Task: estimate the PET-OMat-S (machine-learned potential) result for a Mn atom occupying a Co lattice site (next to 2 Co and 10 Cu) in Co$_2$PtCu$_5$ in Cmmm (1 in every 8 substituted).
Answer: energy of substitution -0.51 eV

Task: estimate the DFT (r2SCAN) result for an Os atom occupying a Ru lattice site in TiRuFeAl in F$\bar{4}$3m (1 in every 8 substituted) (remark: doubtful: it includes the strain energy of another functional's geometry).
Answer: energy of substitution 0.20 eV

Task: estimate the r²SCAN+SOC result for a Ru atom occupying a Pb lattice site in lead(IV) oxide in Pnma (1 in every 8 substituted) (remark: doubtful: it includes the strain energy of another functional's geometry).
Answer: energy of substitution -0.69 eV

Q: What does DFT (PBEsol) give for Ga substituting for Sn in TiRhCoSn in F-43m (1 in 8) (remark: not the ground state)?
A: The energy of substitution is -0.53 eV.

Task: estimate the DFT (r2SCAN) result for Hf substituting for Ca (6-fold site) in Ca3Zn in Cmcm (1 in 18) (remark: doubtful).
Answer: energy of substitution 1.54 eV

Task: estimate the PET-OMat-S (machine-learned potential) result for a Be atom occupying a Cu lattice site in L12 AuCu$_3$ in Pm$\bar{3}$m (1 in every 24 substituted).
Answer: energy of substitution 0.04 eV

Task: estimate the hybrid DFT (HSE06) result for Mn substituting for W in wolframite-type MgWO4 in P2/c (1 in 4) (remark: doubtful: it includes the strain energy of another functional's geometry).
Answer: energy of substitution 7.01 eV

Task: estimate the DFT (r2SCAN) result for an Y atom occupying a Sr lattice site in Sr$_2$Cu$_3$InSn$_4$ in C222 (1 in every 6 substituted).
Answer: energy of substitution 0.26 eV

Q: What does vdW-DF-C09 give for Pb substituting for Ge in LaPd2GeSb in Cmme (1 in 6) (remark: doubtful: it includes the strain energy of another functional's geometry)?
A: The energy of substitution is 1.07 eV.

Q: What does DFT (PBEsol) give for In substituting for Al (6-fold site) in Al2SiO5 in Pnnm (1 in 8)?
A: The energy of substitution is 4.34 eV.

Task: estimate the DFT (PBEsol) result for a Bi atom occupying a Mg lattice site in magnesium telluride in F$\bar{4}$3m (1 in every 16 substituted) (remark: doubtful).
Answer: energy of substitution 3.13 eV

Task: estimate the hybrid DFT (HSE06) result for As substituting for Si in Mn5Si3-type Zr5Si3 in P63/mcm (1 in 12).
Answer: energy of substitution -0.71 eV

Task: estimate the optB88-vdW result for a C atom occupying a P lattice site (site 1 of 2) in MgSb$_2$P$_2$O$_{10}$ in P1 (1 in every 6 substituted) (remark: doubtful: it includes the strain energy of another functional's geometry).
Answer: energy of substitution 4.65 eV

Q: What does SevenNet-l3i5 (machine-learned potential) give for a Li atom occupying an Ag lattice site in BaSr$_2$Ag$_6$ in P6/mmm (1 in every 18 substituted)?
A: The energy of substitution is 0.24 eV.

Q: What does r²SCAN+D3(BJ) give for a Sb atom occupying a S lattice site (site 3 of 5) in Sn$_4$PtS$_{10}$ in P$\bar{3}$m1 (1 in every 30 substituted)?
A: The energy of substitution is 2.48 eV.

Task: estimate the DFT (PBEsol) result for an I atom occupying a Te lattice site (site 1 of 2) in In$_4$BiTe$_3$ in I4/mmm (1 in every 12 substituted).
Answer: energy of substitution -0.14 eV

Task: estimate the OFR2 result for Rh substituting for Sn in stannite Cu2CdSnSe4 in I-42m (1 in 4) (remark: doubtful: it includes the strain energy of another functional's geometry).
Answer: energy of substitution 1.37 eV

Task: estimate the r²SCAN+rVV10 result for Nb substituting for W in WMoS2Se2 in Pmn21 (1 in 4).
Answer: energy of substitution -0.95 eV

Task: estimate the DFT (r2SCAN) result for an In atom occupying a Si lattice site (site 2 of 5) in SnSi$_5$ in Cmc2$_1$ (1 in every 30 substituted).
Answer: energy of substitution 0.74 eV

Q: What does DFT-LDA give for Re substituting for W in WAlO4 in C2/m (1 in 6) (remark: doubtful: it includes the strain energy of another functional's geometry)?
A: The energy of substitution is 2.12 eV.

Q: What does BEEF-vdW give for a H atom occupying a F lattice site in a sheet of uranyl difluoride (1 in every 14 substituted) (remark: doubtful: it includes the strain energy of another functional's geometry)?
A: The energy of substitution is 4.53 eV.

Task: estimate the PET-OMat-S (machine-learned potential) result for a Be atom occupying a Sn lattice site in RuSn$_2$ in I4/mcm (1 in every 16 substituted).
Answer: energy of substitution 1.22 eV

Q: What does DFT (r2SCAN) give for a Cu atom occupying an In lattice site in silver indium diselenide in R$\bar{3}$m (1 in every 7 substituted)?
A: The energy of substitution is 1.97 eV.

Task: estimate the r²SCAN+D3(BJ) result for an I atom occupying a S lattice site (site 3 of 6) in Bi$_3$InS$_6$ in Cm (1 in every 18 substituted).
Answer: energy of substitution 0.72 eV

Q: What does optB86b-vdW give for As substituting for P (next to 2 Pd and 2 Si) in PdSi2P3 in Imm2 (1 in 15) (remark: doubtful: it includes the strain energy of another functional's geometry)?
A: The energy of substitution is 0.37 eV.

Task: estimate the r²SCAN+rVV10 result for Ru substituting for Ir in Y4IrIn in F-43m (1 in 4).
Answer: energy of substitution 1.26 eV

Q: What does r²SCAN+rVV10 give for Lu substituting for Ba (8-fold site) in Ba2TiO4 in P21/c (1 in 8) (remark: doubtful: it includes the strain energy of another functional's geometry)?
A: The energy of substitution is 0.36 eV.

Q: What does rev-vdW-DF2 give for a Zn atom occupying a Ga lattice site (site 1 of 4) in Ga$_2$AlNP$_2$ in Cm (1 in every 12 substituted) (remark: doubtful: it includes the strain energy of another functional's geometry)?
A: The energy of substitution is 0.61 eV.

Task: estimate the r²SCAN+SOC result for a Ta atom occupying a Ti lattice site in Ti$_2$NbSn in P4/mmm (1 in every 16 substituted) (remark: doubtful: it includes the strain energy of another functional's geometry).
Answer: energy of substitution 0.37 eV

Q: What does DFT (PBEsol) give for Se substituting for S (4-fold site) in MgS2O7 in P-1 (1 in 8)?
A: The energy of substitution is 3.35 eV.

Task: estimate the DFT-LDA result for a Si atom occupying a Sb lattice site in InAl$_3$P$_2$Sb$_2$ in Cmm2 (1 in every 8 substituted) (remark: doubtful: it includes the strain energy of another functional's geometry).
Answer: energy of substitution 1.00 eV

Task: estimate the SG4 result for Sc substituting for Ti (3-fold site) in Hf2Ti3Al2C3 in R-3m (1 in 12) (remark: doubtful: it includes the strain energy of another functional's geometry).
Answer: energy of substitution 0.55 eV